DFT results

Compound	Symmetry	Method	Result
ZrRuRhPt	Pmmm	r²SCAN	Fermi-level density of states g(E<sub>F</sub>) in the presence of SOC 0.87 per eV per atom; cohesive energy including spin-orbit coupling 6.23 eV/atom
TaCo	Pnma	r²SCAN	Fermi-level density of states g(E<sub>F</sub>) in the presence of SOC 0.31 per eV per atom; cohesive energy including spin-orbit coupling 6.22 eV/atom
Pd<sub>6</sub>GaSn<sub>2</sub>	P-62m	r²SCAN	Fermi-level density of states g(E<sub>F</sub>) in the presence of SOC 0.33 per eV per atom
RbAu3Ga2	Pnma	r²SCAN	Fermi-level density of states g(E<sub>F</sub>) in the presence of SOC 0.29 per eV per atom
Au<sub>2</sub>In<sub>3</sub>Sn	R3m	r²SCAN	Fermi-level density of states g(E<sub>F</sub>) in the presence of SOC 0.32 per eV per atom
Sc<sub>3</sub>TaRh<sub>12</sub>	P4/mmm	r²SCAN	Fermi-level density of states g(E<sub>F</sub>) in the presence of SOC 0.87 per eV per atom; cohesive energy including spin-orbit coupling 5.81 eV/atom
Sr2PdPt2	Immm	r²SCAN	Fermi-level density of states g(E<sub>F</sub>) in the presence of SOC 0.39 per eV per atom
ordered IrGe<sub>0.5</sub>Si<sub>0.5</sub>	P2<sub>1</sub>/m	r²SCAN	Fermi-level density of states g(E<sub>F</sub>) in the presence of SOC 0.52 per eV per atom
Y3Au7Ga4	C2/m	r²SCAN	Fermi-level density of states g(E<sub>F</sub>) in the presence of SOC 0.42 per eV per atom
Y<sub>3</sub>SiTe<sub>2</sub>	Immm	r²SCAN+rVV10	Fermi-level density of states g(E<sub>F</sub>) in the presence of SOC 0.33 per eV per atom
RuIrTe4	P2/m	r²SCAN	Fermi-level density of states g(E<sub>F</sub>) in the presence of SOC 0.67 per eV per atom
Sr<sub>2</sub>Ni<sub>4</sub>GeSb<sub>3</sub>	P-4m2	r²SCAN	Fermi-level density of states g(E<sub>F</sub>) in the presence of SOC 0.55 per eV per atom